DFT results

r²SCAN+SOC run on ZrCd [P4/nmm, no. 129], (1 0 1) slab, slab thickness = 8.7 Å finished: work function = 3.65 eV
DFT-PBEsol run on FeCoNi₃ [I4mm, no. 107], (1 1 0) slab, slab thickness = 6.9 Å finished: work function = 4.84 eV
DFT (r2SCAN) run on Au₆GeBi₂ [P3̄m1, no. 164], (101̄0) slab, slab thickness = 10.1 Å finished: work function = 4.62 eV
DFT (r2SCAN) run on La₆Co₂N [C2/m, no. 12], (0 1 0) slab, slab thickness = 3.8 Å finished: work function = 2.26 eV
mBEEF run on Sc₂Au₃In [P3̄m1, no. 164], (101̄0) slab, slab thickness = 8.2 Å finished: work function = 4.06 eV
r²SCAN+rVV10 run on Be₆NiZn [R3̄m, no. 166], (112̄0) slab, slab thickness = 5.5 Å finished: work function = 5.08 eV
hybrid DFT (HSE06) run on Sc₂NiGa [P4/mmm, no. 123], (1 1 0) slab, slab thickness = 9.1 Å finished: work function = 3.72 eV
DFT-PBEsol run on MgRuGa [I4mm, no. 107], (1 1 0) slab, slab thickness = 9.0 Å finished: work function = 4.28 eV
DFT-PBEsol run on Ti₆ZnTe₂ [P6̄2m, no. 189], (101̄0) slab, slab thickness = 6.1 Å finished: work function = 3.67 eV
GAM run on YPd3Au4 [Immm], (010) surface, 10.3 Å film finished: work function = 4.23 eV
HISS run on Cu₂Si [P6̄2m, no. 189], (101̄0) slab, slab thickness = 15.9 Å finished: work function = 4.77 eV
HISS run on Mg₆Ir₂Ag [P3̄m1, no. 164], (112̄0) slab, slab thickness = 9.1 Å finished: work function = 3.95 eV